Simulation summary

amorphous SiO2 surface model (OH coverage = 4.1 nm⁻²), band of the Si-O stretch of OH bonded to Si (mixed with the bend of OH bonded to Si; the higher in wavenumber of 2 such; one mode per cell) at the reacting site before the step O-H* + O-SiH3* → (O)2SiH2* + H2 (earlier: SiH3(NiPr2) binds at O-H and loses NiPr2 as HNiPr2), 1.5 nm² cell; r²SCAN+rVV10 (remark: one small patch, and a learned potential made the glass); mean length of the bonds involved in the stretch 1.597 Å; Cartesian interatomic force constant along the bond 31.8 eV/Å²; share of the assigned vibration in the band 42 %
gas-phase dissociative ionization e⁻ + As(OEt) → As + OEt⁺ (rearranged) + 2 e⁻; ωB97M-V//ωB97X-D3(BJ) (remark: not checked against measurements); E_th (thermochemical, 0 K) 8.95 eV
Si(110) with H termination away from the reaction site, reaction SiH3* → SiH* + H2(g) (elimination from an adsorbed fragment; the group's H leaves with one of its own H atoms) at two bonded surface atoms (Si-SiH3 and Si-H), 1.25 nm² cell; r²SCAN+rVV10 (remark: the saddle covers only part of the step); zero-point energy difference between transition state and initial state -0.11 eV
a-InGaZnO4 obtained at a quenching rate of 270 K ps⁻¹, O atom (bonded to 3 In and 1 Ga; 3.28 Å from the defect) at interstitial H (charge +1; as a hydroxyl; nearest metals Ga at 2.3 Å, Ga at 2.5 Å, In at 3.2 Å, Ga at 3.4 Å and In at 3.5 Å); LAK on r²SCAN geometries (remark: such values missed their lab check; a learned potential made the glass; includes a lasting rearrangement of the glass); C_Q (e²qQ/h) of ¹⁷O 2.36 MHz